Computed values

Calculations on the reaction O-SiH3* + O → O-SiH2* + OH (hydrogen abstraction by a radical; following O-H* + SiH3(NiPr2) → O-SiH3* + HNiPr2; the grafted Si is bonded to one O of the surface) on OH-terminated α-cristobalite SiO<sub>2</sub>(101) with 4.9 OH nm⁻² as single silanols (in-plane supercell area of 1.63 nm²) with rev-vdW-DF2//r²SCAN+rVV10 (remark: not checked against measurements; no saddle was found) yield an overall barrier for reaction and desorption, taken as the largest uphill energy difference from any earlier to any later state of 0.56 eV. Calculations on the reaction Ru(cymene)(chd)* → Ru(cyclo[C(C(CH3)2)CHCHC(CH3)CHCH])(chd)* + H* on Ru(0001) precovered with 5.0 O per nm² (1.59 nm² cell, chd: 1,3-cyclohexadiene, cymene: p-cymene) with harmonic transition-state theory on RPBE//rev-vdW-DF2 (remark: any barrier to entering the layer is left out; may be too fast, as any rise to the separated fragments isn't counted) yield a log10(s<sub>r</sub>) at 300 °C, with s<sub>r</sub> the reactive sticking coefficient without blocking by the layer of -24.7. Calculations on the recoil ejection of SiF from the surface of β-Si3N4(0001) with 6.0 NH2 and 6.0 NH per nm², then modified (NH2 replaced by F: 0.7 per nm²) (kick along the outward normal to the group SiF as a whole, which has 3 Si-N bonds to the surface and whose Si lies 2.32 Å below the highest atom, 1.50 nm² cell at 0 K, one trajectory after a recoil of 21.81 eV) with r²SCAN molecular dynamics yield a force on the SiF group directed back towards the surface at 62.81 fs of 2.98 eV/Å, a force on the SiF group directed back towards the surface at 82.31 fs of 1.67 eV/Å, a force on the SiF group directed back towards the surface at 110.78 fs of 0.40 eV/Å and a force on the SiF group directed back towards the surface at 145.65 fs of -0.01 eV/Å. Calculations on an O atom (neighbours Ga at 1.87 Å (which has 5 O), Zn at 1.89 Å (4 O), Zn at 1.91 Å (4 O)) in amorphous Ga-Zn-O with Ga:Zn = 2:1 (sample 5, generated by quenching, no defect introduced, smeared by 1 eV, energy axis anchored to the peak position measured for ZnO) with LAK with a full core hole on r²SCAN geometries (remark: not checked against measurements; a learned potential made the glass) yield a cross section at the 1st of 5 maxima in the O K-edge NEXAFS spectrum of 0.86 Mb, a maximum cross-section σ<sub>max</sub> of O K-edge absorption peak 2 of 5 of 0.89 Mb, an O K-edge XAS peak height (absolute cross section, 3rd of 5 peaks) of 0.52 Mb, an O K-edge NEXAFS peak height (absolute cross section, 4th of 5 peaks) of 0.44 Mb and an O K-edge NEXAFS peak height (absolute cross section, 5th of 5 peaks) of 0.37 Mb. With LAK on r²SCAN geometries, we obtain for an O atom (bonded to 2 In and 2 Ga; 2.80 Å from the defect) at an O vacancy (charge +2; the missing O was bonded to 1 In and 2 Ga; nearest metals In at 1.8 Å, Ga at 2.2 Å, Ga at 2.5 Å, In at 3.2 Å and Ga at 3.5 Å) in amorphous multicomponent oxide with In, Ga and Zn cations in a mole ratio of 1:4:1 (remark: such values missed their lab check; a learned potential made the glass; includes a lasting rearrangement of the glass) a nuclear quadrupole coupling constant C_Q of ¹⁷O of 4.53 MHz. With LAK with a full core hole on r²SCAN geometries, we obtain for the O atom (of those within 4 Å) whose 1s level changes most at an O vacancy (charge +2) in reduced-density amorphous InGaZnO<sub>4</sub> (ρ = 5.24 g cm⁻³) (remark: such values missed their lab check; a learned potential made the glass; some sites aren't minima in HSE06; most sites include a lasting rearrangement of the glass) an O K-edge onset shift relative to the same atom without the defect, averaged over the 3 sites bonded to 1 Ga and 2 Zn of -0.73 eV, an O K-edge onset shift relative to the same atom without the defect, averaged over the 3 sites bonded to 2 In and 1 Ga of -0.23 eV, a ΔE<sub>onset</sub>(O K-edge), defect minus pristine at the same atom, mean of 3 sites bonded to 2 In, 1 Ga and 1 Zn of -0.22 eV, an O K-edge onset shift relative to the same atom without the defect, averaged over the 4 sites bonded to 2 In and 1 Zn of -0.25 eV, an O K-edge onset shift relative to the same atom without the defect, averaged over the 3 sites bonded to 2 In and 2 Zn of 0.24 eV and a ΔE<sub>onset</sub>(O K-edge), defect minus pristine at the same atom, mean of 5 sites bonded to 1 In, 1 Ga and 1 Zn of 0.05 eV. With rev-vdW-DF2, we obtain for an ordered monolayer of the sulfonic acid C12H26O3S (R-SO3H → RSO3* + H*, R = dodecyl, H* on a surface anion) on bare (110)-oriented RuO<sub>2</sub> surface (2.55 molecules/nm², 1 per cell) (remark: this kind of calculation missed its lab check; r2SCAN+rVV10's magnetism here may be an artefact; without spin, though the layer may be magnetic) a ML thickness (top atom of uncoated substrate to top atom of film, leaving out H) of 8.8 Å. With LC-ωPBE-D3(BJ)/SMD//B3LYP-D4, we obtain for Si-H bond scission in Si(OSiH<sub>3</sub>)<sub>2</sub>(SiH<sub>3</sub>)-H by water, helped by NH<sub>3</sub>, in aqueous solution (cluster model of native silicon oxide) (3 additional explicit H₂O, etchant at 1 mol L⁻¹, associative reaction path) (remark: this method missed its lab check; the change with temperature is unreliable) a log10 of the Eyring rate constant per bond (s⁻¹) at 80 °C and 1 M etchant of 1.8. With r²SCAN on r²SCAN+rVV10 geometries, we obtain for a C atom (bonded to 3 H and C; 0.5 Å above the adsorbate-free surface's top heavy atom) of intact adsorbed AlEt3 on amorphous HfO<sub>2</sub> with 6.7 F atoms/nm² (surface coverage 0.84 nm⁻²) (remark: one small patch, and a learned potential made the glass; the surface is metastable, as it has a lower form) a ground-state q<sub>Bader</sub>(C) of 0.05 e, a Bader atomic charge q(C) in the core-hole final state, hole charge counted of -1.07 e and a change in adsorbate Bader electron population from the ground state to the core-hole state (overestimates electron transfer) of 0.10. With r²SCAN, we obtain for Y-doped InP (F-43m, 3.1×10²⁰ cm⁻³, 1.56% of In sites substituted) (periodic doping, neutral charge state, lattice vectors held at pristine r2SCAN+rVV10 values, SOC off) (remark: not checked against measurements) a doping-induced valence band edge shift (aligned at the host cores) of -0.028 eV, a valence-band-edge spectral weight after doping of 98 %, an Y contribution to the valence band maximum of 0.9 %, a change in CBM energy due to doping, with the host atom cores as reference of 0.028 eV, a spectral weight P<sub>Km</sub>(k) of the conduction band edge state of 97 % and a projection of the CBM state onto Y of 0.1 %. Calculations on a strontium atom occupying an aluminum lattice site (Sr<sub>Al</sub>) in ordered Ga<sub>0.75</sub>Al<sub>0.25</sub>P [P-43m, #215] (chemically ordered alloy) with DD-RSH-CAM yield a d<sub>min</sub>(Sr–P), q = +1 of 2.77 Å, a magnitude of the Sr displacement from its lattice site for defect charge +1 of 0.68 Å, a d<sub>min</sub>(Sr–P), q = 0 of 2.77 Å, a magnitude of the Sr displacement from its lattice site for defect charge 0 of 0.48 Å, a d<sub>min</sub>(Sr–P), q = -1 of 2.75 Å and a magnitude of the Sr displacement from its lattice site for defect charge -1 of 0.11 Å. Calculations on an aluminum atom occupying a tin lattice site (Al<sub>Sn</sub>) in rutile tin dioxide [P4<sub>2</sub>/mnm, #136] (zero net charge, N↑ − N↓ = 1) with HSE06 (partly with r²SCAN force constants) + T-matrix (remark: not checked against measurements; leaves out scattering by the defect's spin or reorientation) yield a lowest phonon scattering resonance frequency (sharp or broad) from phase-shift analysis of 4.2 THz. With rev-vdW-DF2, we obtain for an ordered monolayer of the aminosilane C8H21NSi (O-H* + R-SiMe2(NMe2) → O-SiMe2R* + HNMe2, R = butyl) on 4H-SiC(0001) with one OH on every top-layer Si atom (3.05 molecules/nm², 1 per cell) (remark: this kind of calculation missed its lab check; on the hexagonally stacked one of this polytype's two terraces; such changes were mostly too negative; the uncoated slab has two close forms, which differ in work function; the reference surface relaxed to a lower form) a work function shift ΔΦ on coating (vacuum-level step, excluding band bending) of -0.26 eV. Calculations on an O atom (bonded to 2 Si at 1.70 to 1.73 Å and 1 Zr at 2.27 Å; 3.7 Å from the defect's centre; 0.1 Å into the amorphous Hf0.5Zr0.5O2 from the interface) at an O vacancy (charge +2; 3.1 Å into the amorphous SiO2 from the interface) in a stack of a-Hf<sub>0.5</sub>Zr<sub>0.5</sub>O<sub>2</sub>-coated a-SiO<sub>2</sub> with HSE06 ΔSCF (remark: atoms' shifts narrowly missed their lab check; one small model of the interface; includes a wider rearrangement of the stack) yield an O 1s core-electron binding energy shift (ΔCEBE), zeroed at the interior average of the amorphous Hf<sub>0.5</sub>Zr<sub>0.5</sub>O<sub>2</sub> film without the defect of 2.71 eV. Calculations on the gas-phase protolysis Ru(CH2CHCH2)2(cod) + HCOOH → Ru(CH2CHCH2)(HCOO)(cod) + CH3CHCH2 (cod: 1,5-cyclooctadiene) with PW6B95-D3(BJ)//ωB97X-D3(BJ) (remark: the same calculation in ωB97M-V missed its lab check on activation energies; part of the path wasn't followed, so the barrier may be higher; a far lower saddle may exist) yield an enthalpic barrier at 298 K from infinitely separated reactants along the singlet reaction path of 44.9 kJ/mol. With r²SCAN, we obtain for a Ge dangling bond (backed by two Si and one Ge) near the interface of SiO2 on relaxed Si0.25Ge0.75(001) (1.4 Å into the Si0.25Ge0.75 from interface 1, total charge 0, reaction: Ge• + NH3 → Ge-NH2 + H) (remark: one path at one site in one model; the released atom ends up bonded, not free; an end point may not be fully relaxed; the path dips below its start; not checked against measurements) an E<sub>a</sub> (forward) of 1.54 eV. With r²SCAN+rVV10, we obtain for amorphous Si2N2O with 1.7 NH2, 3.4 OH and 3.4 NH per nm², after replacing 3.4 OH per nm² by Br (surface area of 1.18 nm² per cell) (remark: from a provisional projection; one patch of a glass that a learned potential made; the starting surface has a lower form) a mean ICOHP of the intact back bonds to N, O before the modification (surface Si bonded to 1 Br of the added atoms) of -8.23 eV and a mean ICOHP of the intact back bonds to N, O after the modification (surface Si bonded to 1 Br of the added atoms) of -8.21 eV. Calculations on an AbbA CbbC bilayer of GaSe-type Ga<sub>2</sub>SeTe with an Se/Se interface, atomic planes Te-Ga-Ga-Se-Se-Ga-Ga-Te from the bottom (site order: bottom to top, uppercase = anion) with rev-vdW-DF2 (remark: not checked against measurements; sensitive to the choice of valence shells) yield an energy referenced to the AbbA BaaB stacking configuration of -14.09 meV per unit cell and a vdW gap d<sub>vdW</sub> (atomic plane to atomic plane) of 3.044 Å. With transition-state theory on RPBE with PBEsol's prefactor, we obtain for a lone Cl ad-atom on Ir(110) (remark: the same calculation in r2SCAN+rVV10 missed its lab check on barriers) a surface-diffusion hop rate per path, lowest-barrier direction, 25 °C of 4e+09 s⁻¹, a surface-diffusion hop rate per path, lowest-barrier direction, 100 °C of 1.9e+10 s⁻¹, a surface-diffusion hop rate per path, lowest-barrier direction, 250 °C of 1.1e+11 s⁻¹ and a surface-diffusion hop rate per path, lowest-barrier direction, 400 °C of 3.1e+11 s⁻¹. Calculations on the reaction SiH3CH3* → SiH2CH3* + H* on Si-terminated Mo3Si(110) precovered with 11.1 C per nm² (1.35 nm² cell) with rev-vdW-DF2 (remark: the layer has a lower arrangement that the search missed; the surface itself rearranges; counts from the reactant's rearranged layer; may include a further rebuilding of the surface) yield a d(Si–H) at the transition state for the bond being cleaved of 1.74 Å, a modulus of the imaginary harmonic frequency of the transition structure on a rigid slab of 200 cm⁻¹, a Bader charge on the adsorbate in the transition state (net) of -0.12 e and an E<sub>ZPE</sub>(TS) − E<sub>ZPE</sub>(IS) of -0.04 eV. Calculations on an O atom (bonded to 3 In and 1 Zn; 3.04 Å from the defect) at an O vacancy holding one H (charge +1; as H on metal; the missing O was bonded to 4 In and 1 Zn; nearest metals Zn at 2.1 Å, In at 2.3 Å, In at 2.3 Å, In at 2.5 Å and In at 2.7 Å) in amorphous In-Zn oxide (In:Zn = 2:1) with r²SCAN (remark: such values missed their lab check; a learned potential made the glass; the sign means little, as η is near 1) yield a nuclear quadrupole coupling constant C_Q of ¹⁷O of -0.64 MHz and an electric field gradient asymmetry parameter of 0.90. Calculations on the gas-phase dissociative ionization e⁻ + ScCl2(NHtBu) → ScCl2⁺ + NHtBu + 2 e⁻ with CCSD(T)//ωB97X-D3(BJ) (remark: not checked against measurements) yield a thermochemical threshold E<sub>th</sub>(0 K) of 11.53 eV. With DD-PBE0 on HSE06 geometries, we obtain for a tungsten atom occupying a gallium lattice site (W<sub>Ga</sub>) in 3C-gallium phosphide (charge +1, spin 1, about Td symmetry, nucleus: P with 4 Ga at 2.35 to 2.37 Å, 4.54 Å from the atom with the most spin, mean of 12 alike) (remark: the isotropic part lacks core polarization) a ³¹P Fermi contact hyperfine constant of 1.77 MHz and a ³¹P dipolar HFC A<sub>dip</sub> (A∥ = A<sub>iso</sub> + 2A_dip) of -0.53 MHz. With BEEF-vdW on rescaled rev-vdW-DF2 geometries, we obtain for Pd in place of one Cu atom 2.1 Å below the Cu(111) surface (remark: the same calculation in rev-vdW-DF2 missed its lab check on pure metals) a substitution energy of Pd for Cu relative to bulk Pd and bulk Cu of -0.37 eV and an energy change on moving the impurity to this site from an equivalent site 4.1 Å below the surface of 0.06 eV. Calculations on a free-standing 1.17 nm thick (001) film of TaAs [I41md] (8 atomic layers, unlike faces with the top one Ta-terminated, with 8.4 N atoms/nm² adsorbed in an ordered layer on the top face, 300 K, current along the less conductive in-plane <100> axis) with PBEsol + non-self-consistent spin-orbit coupling on rescaled r²SCAN geometries (remark: not checked against measurements) yield a Sharvin conductance per width G<sub>Sh</sub>/W at a Fermi-level offset of -0.2 eV of 6.42 G₀/nm, a Sharvin conductance per width G<sub>Sh</sub>/W at a Fermi-level offset of -0.1 eV of 6.22 G₀/nm, a Sharvin conductance per width G<sub>Sh</sub>/W at a Fermi-level offset of +0.1 eV of 3.54 G₀/nm and a Sharvin conductance per width G<sub>Sh</sub>/W at a Fermi-level offset of +0.2 eV of 2.78 G₀/nm. With r²SCAN, we obtain for the phosphorus-boron pair (P<sub>N</sub>–B<sub>Ga</sub>) in hexagonal gallium nitride (charge 0, Cs symmetry, local vibrational mode: the 5th highest of 7, in a phonon gap) a mode kinetic energy fraction on N at 1.65 Å from the defect's B of 0.02. Calculations on the gas-phase dissociation CuCl(NMe3)⁻ (in loosely held pieces) → Cu(NMe3)⁻ (as loosely held pieces) + Cl with ωB97M-V//ωB97X-D3(BJ) (remark: not checked against measurements; the ion is at best metastable; a dipole-bound anion wouldn't show in this basis) yield a D(0 K) of 4.03 eV. Calculations on cobalt substituting for aluminum at the Σ7 (321)[-111] symmetric tilt grain boundary in CsCl-type NiAl (1 solute atom per 0.92 nm²) with GGA-PBEsol (remark: not checked against measurements) yield a segregation energy at the most stable site, relative to a substitutional site in bulk NiAl (negative = favorable segregation) of -0.31 eV. Calculations on near-interface V_Al, Si<sub>3</sub>N<sub>4</sub> on the polar faces of Al<sub>0.25</sub>Ga<sub>0.75</sub>N (1.4 Å into the Al0.25Ga0.75N from interface 2, the N face, (000-1), of Al0.25Ga0.75N against Si3N4, at a site bonded to 4 N, Fermi level at the VBM of Al0.25Ga0.75N, against fcc Al) with HSE (remark: one site in one model; includes a wider rearrangement of the stack; a hybrid's energy for a metal is a doubtful reference; not checked against measurements) yield a ΔH<sub>f</sub> (q = +3) of 3.79 eV, a ΔH<sub>f</sub> (q = +2) of 5.14 eV, a ΔH<sub>f</sub> (q = +1) of 6.37 eV and a ΔH<sub>f</sub> (q = -1) of 10.33 eV. With ωB97X-D3(BJ), we obtain for the gas-phase ligand-exchange reaction RuOF<sub>4</sub> + SiH<sub>2</sub>Cl<sub>2</sub> → RuOClF<sub>3</sub> + SiH<sub>2</sub>ClF a r_Ru–Cl (new bond in product 1) of 2.20 Å, a Mayer bond order (MBO) of the newly formed Ru–Cl bond in the first product of 1.06, a net atomic charge of Ru in the first product by Hirshfeld partitioning of 0.91 e, an interatomic distance R(Si-F) of the newly created bond in the second product of 1.59 Å, a Mayer bond order (MBO) of the newly formed Si–F bond in the second product of 1.11 and a Hirshfeld charge on Si in the second product of 0.44 e. Calculations on the gas-phase ion-pair formation e⁻ + Zr(SiMe3)(OMe)3 → Zr(SiMe3)(OMe)2⁺ (rearranged) + OCH3⁻ + e⁻ with PBE0-D3(BJ)//ωB97X-D3(BJ) (remark: not checked against measurements) yield a thermochemical threshold E<sub>th</sub>(0 K) of 8.92 eV. Calculations on tungsten on Al sites in the RuAl(110) / Si-terminated 3C-SiC(111) coincidence interface (solute replacing the most compressed Al atom, one per 1.64 nm², 13:20 surface-cell coincidence, 16.1° rotation, strain on SiC 0.8% and -1.3%) with r²SCAN (remark: not checked against measurements; an idealized interface, with no sites tried inside the SiC; the host has moments that may be an artifact) yield a solute binding energy relative to a substitutional site in bulk RuAl, negative if bound of 0.32 eV.